gallium telluride, 2D sheet, +2% in-plane uniaxial strain perpendicular to the shortest lattice vector by DFT-PBEsol => calculated band gap 1.42 eV
ordered Ta0.5Nb0.5N (P-6), ε_biax = -1.5% in the (0001) plane by MACE-MPA-0 (machine-learned potential) => volume per atom 11.2 Å3/atom
silver indium telluride (P-4m2), under an applied pressure of 1.5 GPa by DFT-PBE => unit-cell parameter a 4.536 angstrom, unit cell dimension c 6.509 angstrom, ρ 5.925 g/cm3, mean nearest-neighbour distance 2.774 angstrom, smallest first-neighbour distance of indium 2.828 angstrom, distance from In to its farthest first-shell neighbor 2.828 angstrom; vs expt.: AgInTe2 (chalcopyrite, I-42d) at ambient pressure: density 6.12 g/cm³ (X-ray)
Al3As2Sb (Cm), ε_biax = +1% in the (001) plane by PET-MAD-S 1.6 (machine-learned potential) => volume per atom 25.3 Å3/atom
TiZn2 (P63/mmc) by revPBE => density of states N(E) averaged over approximately E_F ± 0.4 eV 0.635 states/eV per atom, spin polarisation near the Fermi level -11.68 %, largest on-site spin moment 1.012 μB
In2PBr (R3m) by PBE+D3(BJ) => unit-cell parameter a 4.204 angstrom, unit cell dimension c 25.21 angstrom, ρ 4.396 g/cm3, mean nearest-neighbour distance 2.713 angstrom
Ti3Ta2Nb3C4 (P3m1), ε_biax = +1.2% in the (0001) plane by DFT-PBEsol => volume per atom 13.6 Å3/atom
Ca2ZrSnO6 (P4/mmm) by SevenNet-0 (machine-learned potential) => formation energy -2.61 eV/atom
zirconium trisulfide (P21/m) by DFT (LDA) => calculated lowest direct bandgap 1.028 eV; vs expt.: smallest direct gap 2.57 eV (ZrSe3 type, single crystal, E perpendicular to b, optical absorption)
CoTi2 (Fm-3m) by DFT (r2SCAN) => density of states N(E) averaged over approximately E_F ± 0.2 eV 0.885 states/eV per atom
iron(II) disulfide (Pnnm), constrained to the FeSe2 lattice by DFT (r2SCAN) => bulk elastic modulus 51 GPa; vs expt.: unstrained FeS2 (pyrite, Pa-3): bulk modulus 147.9 GPa (single crystal, 298 K, derived from single-crystal elastic constants)
Cs4PF (Pmn21), ε_biax = +3% in the (001) plane by DFT-PBEsol => unit-cell parameter a 5.848 angstrom, lattice constant b 8.935 angstrom, unit cell dimension c 10.49 angstrom, ρ 3.525 g/cm3, mean nearest-neighbour distance 3.072 angstrom, smallest first-neighbour distance of phosphorus 3.455 angstrom
MgZn3Fe8O16 (P-4m2) by PBE+U => unit-cell parameter a 6.027 angstrom, unit cell dimension c 8.566 angstrom
RuNbO4 (P21/c) by DFT-PBE => min. NN distance for Ru 2.008 angstrom
HgGeO3 (R32) by DFT-PBEsol (remark: doubtful) => density of states N(E) averaged over approximately E_F ± 0.2 eV 0.038 states/eV per atom
SnGe6Pb (Pm) by MACE-MPA-0 (machine-learned potential) => lowest optical phonon frequency at Γ (imaginary shown as negative) 38.82 1/cm
ordered In0.625Ga0.375Te (C2) by PET-OMAD-S (machine-learned potential) (remark: without LO-TO splitting) => ω_max(Γ) 200 1/cm
Zn2HfGeO6 (R3) by DFT-PBEsol => volume per atom 10.5 Å3/atom
ordered Sc0.5In0.5N (C2/m), ε_biax = +1% in the (001) plane by DFT-PBEsol => volume per atom 12.1 Å3/atom
WMo3N4 (P-3m1) by DFT (r2SCAN) => volume per atom 10.1 Å3/atom
Pt3Al (Pm-3m) by DFT-PBEsol => ρ 17.50 g/cm3, mean nearest-neighbour distance 2.738 angstrom, unit-cell parameter a 3.873 angstrom, min. NN distance for Pt 2.738 angstrom; vs expt.: a = 3.876 Å (Cu3Au type); Pt3Al (phase not stated): density 17.453 g/cm³ (X-ray)
CuZnO2 (P3m1) by SevenNet-0 (machine-learned potential) (remark: without LO-TO splitting) => ω_max(Γ) 487 1/cm
rodolicoite (ferric phosphate), ε_biax = -1% in the (11-20) plane by PBE0 (remark: not the ground state) => calculated band gap 4.80 eV
germanium selenide, 2D sheet by DFT-PBE => average two-dimensional elastic modulus E_2D 32.49 N/m